Simulation summary

Formula; Space group; Case; Method; Remark; ⁵⁷Fe hyperfine coupling constant A1 (principal values A1, A2, A3 in order of increasing magnitude) [MHz]; ⁵⁷Fe principal HFCC (middle of the three by magnitude) [MHz]; Largest-magnitude principal value of the ⁵⁷Fe hyperfine tensor [MHz]; Core contribution to A_iso(⁵⁷Fe) [MHz]
diamond-cubic Ge; Fd-3m; interstitial Fe, at the measured lattice, charge +1, spin 3/2, about C3v symmetry, nucleus: Fe with 10 Ge at 2.52 to 2.92 Å, part of the defect and with the most spin; HSE06; "transition-metal guests' couplings missed their lab check; the orbital term is left out, and may be large"; -10.3; -15.8; -15.8; -30.7